crystal; space group; case; functional; remark; result
IrPd2NiGe2; P-4m2; (001) surface, 19.1 Å film; r2SCAN; -; work function 4.71 eV
AsNb6P5; Imm2; (010)-oriented surface, 15.1 Å thick film; PBE; -; density of states within about 0.2 eV of the Fermi level 0.414 states/eV per atom
potassium zinc arsenide K4ZnAs2; R-3m; neutral antisite arsenic on the zinc sublattice (As(Zn)), 28-atom supercell, referenced to the pure elements; PBE+D3(BJ); doubtful: it includes the strain energy of another functional's geometry; formation energy 0.63 eV
CuGaSSe; Cc; (010) surface, 3.8 Å film; SevenNet-l3i5 (machine-learned potential); -; surface energy 0.29 J/m²
In10AlGaN12; I-42m; -; PET-OMat-S (machine-learned potential); -; formation energy -0.10 eV per atom
Y2In2Sc4Al3GaN12; C2; -; PBE; -; volume 11.6 Å³ per atom
gallium aluminum arsenide GaAlAs2; P3m1; neutral arsenic vacancy (V(As)) (site 4 of 6), 48 atoms per supercell; PBE; doubtful: the moment doesn't fit the electron count, so bands are partly filled on this k-mesh; "net spin moment of the cell 0.778 μB; largest spin moment on one atom 0.043 μB"
intermetallic RbAu; Pm-3m; (110)-oriented surface, 17.8 Å thick film; RPBE; -; electron affinity 2.52 eV